Computed values

DFT-PBEsol run on Au₂ScMg(110) (Fm3̄m), 9.3 Å film finished: workfunction = 3.8 eV
OFR2 run on CaCu4Zn4, (101) film, about 11 Å thick (on the ordered crystal's own axes) finished: workfunction = 4.1 eV
SCAN+rVV10 run on ZrPdAg (P63/mmc), (10-10) surface, 12.3 Å film finished: workfunction = 3.4 eV
hybrid DFT (HSE06) run on AgPd₂Ca₂(100) (Immm), 4.5 Å film finished: workfunction = 3.3 eV